Calculated properties

DFT-PBEsol predicts that RuPt2 (I4/mmm, No. 139) has a density of electronic states g(E) within roughly 0.2 eV on either side of the Fermi level of 1.346 states/eV per atom, a mean magnitude of the group velocity on the Fermi surface of 4.144 10⁵ m/s, a direction-averaged ωp of 7.434 eV, an ωp (basal plane) of 7.876 eV, an unscreened plasma frequency along c of 6.458 eV and an orientation-averaged ρλ product of 4.613 10⁻¹⁶ Ω m². DFT-r2SCAN predicts that hexagonal MnCoGe (P63/mmc, No. 194) (+0.8% biaxial strain in the (10-10) plane) (remark: without LO-TO splitting) has a top zone-centre optical mode of 290 1/cm.